First-principles data

PBEsol run on Cu (No. 225), bismuth impurity atom on the (111) facet, unreconstructed, with the B step (close-packed, with a triangular microfacet), on the vicinal (332) surface with terraces 11.7 Å wide, one Bi per 7.6 Å of step, with Bi in place of a top-layer Cu atom in the terrace's middle finished: height relative to the unrelaxed terrace = 0.89 Å, shortest Bi-Cu interatomic distance = 2.72 Å
PBEsol run on Co (No. 225), tin impurity atom on the (111) facet, unreconstructed, with the B step (close-packed, with a triangular microfacet), on the vicinal (332) surface with terraces 11.3 Å wide, one Sn per 7.3 Å of step, with Sn in place of a top-layer Co atom in the terrace's middle finished: height relative to the unrelaxed terrace = 0.64 Å, shortest Sn-Co interatomic distance = 2.59 Å